r²SCAN ΔSCF predicts that Zr-site Li in monoclinic ZrO2 [#14] (charge -3, atom: Zr with 7 O at 1.95 to 2.34 Å, 3.7 Å from the defect) (remark: such values missed their lab check, which had only other elements) has a change in zirconium 3d binding energy from its perfect-crystal value of -0.74 eV, an initial-state Zr 3d binding-energy shift with respect to the pristine crystal of -0.76 eV and a ΔE_B(Zr 3d) due to final-state effects (vs. the pristine host) of 0.02 eV.
HSE06 ΔSCF gives a Zr atom (bonded to 1 H at 1.89 Å and 6 O at 2.08 to 2.33 Å; bonded to the added H; 1.6 Å into the amorphous ZrO2 from the interface) at interstitial H (charge -1; 0.3 Å into the amorphous ZrO2 from the interface) in a stack of amorphous ZrO2 on amorphous Al2O3 (remark: atoms' shifts narrowly missed their lab check; one small model of the interface) a Zr 3d chemical shift relative to the same atom in the absence of the defect of -0.69 eV.